Computed values

- YBO2Se in Cmc21: r²SCAN shifted to the HSE06 gap refractive index at 589 nm (along a) 2.27, refractive index at 589 nm (along b) 1.94, refractive index at 589 nm (along c) 1.99